NaScAg2Cl6 (#146), at 6 GPa by r2SCAN -> volume 20.9 Å³/atom
β-krypton(II) fluoride, at 1 GPa by r2SCAN+D3(BJ) -> volume 18.5 Å³/atom
Mg3Cu2Zn2P4 (P-3m1) by r2SCAN -> volume 16.2 Å³/atom
VPbO2 (R-3m) by MACE-MPA-0 (machine-learned potential) -> volume 15.0 Å³/atom
BaCa6 (#148) by r2SCAN -> volume 45.6 Å³/atom
Mg2Zn2S3Te (#160) by r2SCAN -> volume 23.4 Å³/atom
RbMgCrCl6 (#149), collinear AFM, moments changing sign from one (10-10) plane to the next by r2SCAN -> volume 28.2 Å³/atom
TaTi2C (#65) by vdW-DF3-opt1 -> volume 14.1 Å³/atom
La3PtPd8 (#166) by r2SCAN+SOC -> volume 19.2 Å³/atom
TiSn (#194) by vdW-DF-cx -> volume 26.7 Å³/atom
V5AlC2 (#187) by r2SCAN -> volume 11.7 Å³/atom
PdPtOCl2 (#15) by MACE-MPA-0 (machine-learned potential) (remark: doubtful: it relaxed to a cell whose proportions differ from the given one's by over 8%) -> volume 22.1 Å³/atom